PtSn2S5Se, neutral point defect V_Sn (next to 6 S) in a sheet, 27-atom supercell
functional: HSE06
geometric thickness (center to center of the outermost atoms): 3.592 angstrom
average outward movement of the atoms coordinating the defect site: -0.297 angstrom
largest displacement of a host atom: 0.810 angstrom

HBiSe2O6 (Cmc2_1), two-dimensional structure, 1 ML
functional: rVV10
geometric thickness (center to center of the outermost atoms): 5.849 angstrom
unit cell dimension a: 5.785 angstrom
unit cell dimension b: 6.824 angstrom

PtSnO4, point defect Ge_Sn in a sheet, dopant: Ge, 25%
functional: HSE06
geometric thickness (center to center of the outermost atoms): 1.948 angstrom
mean dopant–neighbour distance over the 6 closest atoms: 1.940 angstrom
areal strain based on area per atom: -2.681 %

SnO, N substituting for O in a sheet, 5.56% N
functional: r2SCAN
geometric thickness (center to center of the outermost atoms): 2.404 angstrom
mean dopant–neighbour distance over the 4 closest atoms: 2.188 angstrom
areal strain based on area per atom: 0.745 %

Hf4ZrS8Te2, neutral Zr-on-Hf antisite (5-fold site) in a sheet, 30-atom cell
functional: HSE06
geometric thickness (center to center of the outermost atoms): 4.032 angstrom
average outward movement of the atoms coordinating the defect site: 0.015 angstrom
largest displacement of a host atom: 0.020 angstrom

Zr2TiS6, neutral Zr vacancy in a sheet, 27-atom cell
functional: r2SCAN
geometric thickness (center to center of the outermost atoms): 3.058 angstrom
average outward movement of the atoms coordinating the defect site: -0.293 angstrom
largest displacement of a host atom: 1.881 angstrom

MgCaP2Se6, neutral point defect Mg_Se in a sheet, 30-atom supercell
functional: PBEsol
geometric thickness (center to center of the outermost atoms): 4.332 angstrom
largest displacement of a host atom: 0.759 angstrom

Hf2ZrSe6, neutral Se vacancy (next to 2 Hf and 1 Zr) in a sheet, 27-atom cell
functional: r2SCAN
geometric thickness (center to center of the outermost atoms): 3.237 angstrom
average outward movement of the atoms coordinating the defect site: 0.332 angstrom
largest displacement of a host atom: 0.339 angstrom

LaAgAsF, (100) film, about 8 Å thick (on the ordered crystal's own axes), with H for the outermost F
functional: PBEsol
geometric thickness (center to center of the outermost atoms): 7.035 angstrom
minimum distance d_min from a substitution site to any atom in the rest of the slab: 2.407 angstrom

PdZrWSe6, neutral Se vacancy (site 2 of 6) in a sheet, 27-atom cell
functional: r2SCAN
geometric thickness (center to center of the outermost atoms): 4.151 angstrom
average outward movement of the atoms coordinating the defect site: 0.234 angstrom
largest displacement of a host atom: 1.081 angstrom

Ge2Te3, Al substituting for Ge (4-fold site) in a sheet, 6.25% Al
functional: r2SCAN
geometric thickness (center to center of the outermost atoms): 3.791 angstrom
mean dopant–neighbour distance over the 4 closest atoms: 2.561 angstrom
areal strain based on area per atom: -0.281 %

AuSb2S2, sheet
functional: PBEsol
geometric thickness (center to center of the outermost atoms): 7.252 angstrom

ordered In0.25Ga0.75Se, neutral point defect V_Se (site 2 of 4) in a sheet, 32-atom supercell
functional: r2SCAN
geometric thickness (center to center of the outermost atoms): 5.265 angstrom
average outward movement of the atoms coordinating the defect site: -0.250 angstrom
largest displacement of a host atom: 0.335 angstrom

ReMoTiS6, neutral point defect V_S (next to 2 Mo and 1 Ti) in a sheet, 27-atom supercell
functional: r2SCAN
geometric thickness (center to center of the outermost atoms): 3.157 angstrom
average outward movement of the atoms coordinating the defect site: 0.117 angstrom
largest displacement of a host atom: 0.336 angstrom

RhMn3Te8, neutral Mn vacancy in a sheet, 36-atom cell
functional: PBEsol
geometric thickness (center to center of the outermost atoms): 3.510 angstrom
average outward movement of the atoms coordinating the defect site: -0.015 angstrom
largest displacement of a host atom: 0.420 angstrom

CoC4N2H4Cl2, neutral point defect N_C in a sheet, 26-atom supercell
functional: r2SCAN
geometric thickness (center to center of the outermost atoms): 4.249 angstrom
largest displacement of a host atom: 0.167 angstrom